Calculated properties

According to rev-vdW-DF2, the reaction AlH2F* → AlH2* + F* on Ru(0001) (remark: this method missed its lab check) has an activation barrier from the adsorbed reactant of 1.93 eV and an energy of the transition state relative to the gas-phase reactant of -1.58 eV.
At the r2SCAN+rVV10//rev-vdW-DF2 level, SiBr₃Cl(ads) → SiBr₃(ads) + Cl(ads) on Si-terminated TaSi₂(101̄2) (remark: the same calculation in rev-vdW-DF2 missed its lab check; only an estimate, as no saddle converged) shows an activation barrier from the adsorbed reactant of 0.76 eV and an energy of the transition state relative to the gas-phase reactant of 0.24 eV.
According to r2SCAN+rVV10//rev-vdW-DF2, Ni(111): C₂H₂* → 2 CH* (remark: the same calculation in rev-vdW-DF2 missed its lab check) has an activation barrier from the adsorbed reactant of 1.18 eV and an energy of the transition state relative to the gas-phase reactant of -1.81 eV.
According to r2SCAN+rVV10//rev-vdW-DF2, the reaction Al(Cp)* → Al* + (Cp)* on Al-terminated θ-CuAl2(001) precovered with 10.9 Al per nm² (cell cross-section 1.46 nm^2) (remark: the same calculation in rev-vdW-DF2 missed its lab check on clean surfaces' barriers; the surface itself rearranges) has an activation barrier from the adsorbed reactant of 0.76 eV.
According to RPBE//rev-vdW-DF2, SiBrCH₃(ads) → SiCH₃(ads) + Br(ads) on Si-terminated Mo₃Si(110) has an activation barrier from the adsorbed reactant of 0.21 eV.
At the optB88-vdW//rev-vdW-DF2 level, SiH₂Cl₂* -> SiHCl₂* + H* on PtSi(011) with Si termination, in the b < a < c setting (remark: the same calculation in rev-vdW-DF2 missed its lab check) shows an activation barrier from the adsorbed reactant of 0.40 eV and an energy of the transition state relative to the gas-phase reactant of -0.06 eV.
At the RPBE//rev-vdW-DF2 level, Si₂H₆(ads) → 2 SiH₃(ads) on NiSi₂(111) with Si termination (remark: a lower path, on which other bonds change too, may exist; the reactant is unbound in this method, so this means little) shows an activation barrier from the adsorbed reactant of 1.07 eV.
At the RPBE//rev-vdW-DF2 level, the bond-breaking step that turns adsorbed CH₃CHCHC into adsorbed CH₂CHCHC plus hydrogen adatom on Co/Si-terminated CoSi(100) shows an activation barrier from the adsorbed reactant of 1.26 eV.
According to rev-vdW-DF2, the reaction SiHF2* → SiF2* + H* on Rh(211) (remark: this method missed its lab check; the saddle is mainly another motion than the bond's breaking) has an activation barrier from the adsorbed reactant of 0.03 eV.
At the RPBE//rev-vdW-DF2 level, the reaction BHCl2* → BHCl* + Cl* on Mo(111) (remark: a reactant or product has no intact minimum; further bonds break past the saddle) shows an activation barrier from the adsorbed reactant of 0.08 eV and an energy of the transition state relative to the gas-phase reactant of -1.55 eV.
According to r2SCAN+rVV10//rev-vdW-DF2, SiF₂I₂(ads) → SiFI₂(ads) + F(ads) on hexagonal MoSi₂(101̄1) (Si termination) (remark: the same calculation in rev-vdW-DF2 missed its lab check) has an activation barrier from the adsorbed reactant of 0.90 eV and an energy of the transition state relative to the gas-phase reactant of 0.33 eV.
According to RPBE//rev-vdW-DF2, the reaction cyclo[C(CH2CH3)CH2CH2CHCH]* → EtCpH* + H* on Al/Ir-terminated IrAl(110) (EtCpH: 1-ethylcyclopentadiene) (remark: the barrier may be too low, as DFT didn't follow the whole path) has an activation barrier from the adsorbed reactant of 0.65 eV.
At the rev-vdW-DF2 level, the reaction SiH2I2* → SiH2I* + I* on Si-terminated ZrSi2(021) (axes c < a < b) (remark: this method missed its lab check) shows an activation barrier from the adsorbed reactant of 0.02 eV and an energy of the transition state relative to the gas-phase reactant of -0.68 eV.
According to rev-vdW-DF2, CH₃CH₂CH₃(ads) → CH₃CH₂CH₂(ads) + H(ads) on Si-terminated CoSi₂(111) (remark: this method missed its lab check) has an activation barrier from the adsorbed reactant of 1.26 eV and an energy of the transition state relative to the gas-phase reactant of 0.97 eV.
According to RPBE//rev-vdW-DF2, the reaction Sc(C2H5)Cl2* → Sc(C2H4)Cl2* + H* on Al/Sc-terminated Al3Sc(111) (remark: the barrier may be too low, as DFT didn't follow the whole path) has an activation barrier from the adsorbed reactant of 0.79 eV.
At the rev-vdW-DF2 level, the reaction Ti(NH3)I2* → Ti(NH2)I2* + H* on N/Ti-terminated TiN(100) (remark: this method missed its lab check) shows an activation barrier from the adsorbed reactant of 0.52 eV.
At the optB88-vdW//rev-vdW-DF2 level, splitting of CHOH* into co-products CH* and OH* on the (111) face of copper (remark: the same calculation in rev-vdW-DF2 missed its lab check) shows an activation barrier from the adsorbed reactant of 0.97 eV.
At the rev-vdW-DF2 level, the reaction cyclo[CH2CH2CHCHCH]* → CpH* + H* on Si-terminated MnP-type RhSi(011) (axes b < a < c) (remark: this method missed its lab check) shows an activation barrier from the adsorbed reactant of 0.86 eV.
According to RPBE//rev-vdW-DF2, the reaction CH2CHCC* → CHCHCC* + H* on Mo/N-terminated β-Mo2N(001) (remark: the program warned about an electronic state) has an activation barrier from the adsorbed reactant of 0.67 eV.
At the RPBE//rev-vdW-DF2 level, the reaction acac* → CH3C(CH)O* + CH3CO* on Ir(211) (acac: acetylacetonate) shows an activation barrier from the adsorbed reactant of 0.66 eV.
At the RPBE//rev-vdW-DF2 level, the surface reaction cyclo[CH₂CH₂CH₂CHCH]* → cyclo[CH₂CH₂CHCHCH]* + H* on a δ-Ni₂Si(100) surface terminated by Ni (axes chosen so that b < a < c) shows an activation barrier from the adsorbed reactant of 1.01 eV and an energy of the transition state relative to the gas-phase reactant of 0.48 eV.
At the RPBE//rev-vdW-DF2 level, the elementary step C₂H₄* → 2CH₂* on CoAl(110) (Al/Co-terminated) (remark: the program warned about an electronic state) shows an activation barrier from the adsorbed reactant of 1.20 eV and an energy of the transition state relative to the gas-phase reactant of 0.59 eV.
According to RPBE//rev-vdW-DF2, the reaction HCO* → CO* + H* on Ni/Si-terminated NiSi(010) (axes b < a < c) has an activation barrier from the adsorbed reactant of 1.24 eV.
According to optB88-vdW//rev-vdW-DF2, the reaction AlBr2I* → AlBrI* + Br* on Al-terminated Al3Ti(110) (remark: the same calculation in rev-vdW-DF2 missed its lab check) has an activation barrier from the adsorbed reactant of 0.10 eV and an energy of the transition state relative to the gas-phase reactant of -2.15 eV.
According to rev-vdW-DF2, the reaction HCHO* → HCO* + H* on Hf/N-terminated HfN(100) (remark: this method missed its lab check; the program warned about an electronic state) has an activation barrier from the adsorbed reactant of 1.06 eV and an energy of the transition state relative to the gas-phase reactant of -1.31 eV.
At the r2SCAN+rVV10//rev-vdW-DF2 level, the reaction Al(CH2CHCH2)(C2H5)* → Al(C2H5)* + CH2CHCH2* on Al/Rh-terminated RhAl(110) (remark: the same calculation in rev-vdW-DF2 missed its lab check; a bond is so stretched that an adsorbate may be little more than its pieces) shows an activation barrier from the adsorbed reactant of 0.22 eV.
At the rev-vdW-DF2 level, SiF₂I_ads → SiF₂_ads + I_ads on silicon-terminated TiSi₂(111) with the C54 structure (remark: this method missed its lab check) shows an activation barrier from the adsorbed reactant of 0.10 eV.
At the RPBE//rev-vdW-DF2 level, the reaction CH3CH* → CH3C* + H* on Si-terminated NbSi2(10-12) shows an activation barrier from the adsorbed reactant of 0.57 eV.
According to rev-vdW-DF2, the reaction SiCl2N(C(CH3)(NCH3))(CH3)* → SiClN(C(CH3)(NCH3))(CH3)* + Cl* on Ru/Si-terminated CsCl-type RuSi(110) (remark: this method missed its lab check) has an activation barrier from the adsorbed reactant of 0.75 eV.